Calculated properties

## β-gallia, calcium-for-gallium substitution complexed with a zirconium-for-gallium substitution, charge +1, spin 1/2, on the Ga site with 6 O at a mean 2.00 Å and the Ga site with 6 O at a mean 2.00 Å, about C1 symmetry, nucleus: Ga with 6 O at 1.93 to 2.07 Å, 2.07 Å from the atom with the most spin
hybrid DFT (HSE06) results
nuclear quadrupole coupling constant (NQCC) of gallium-69: 15.0 MHz
nuclear quadrupole coupling asymmetry η: 0.63
N↑ − N↓ in the atom's Voronoi cell: -0.005 electrons
spin-up minus spin-down s occupation in the atom's PAW sphere: -0.003 electrons
Np↑ − Np↓ in the atom's PAW sphere: -0.005 electrons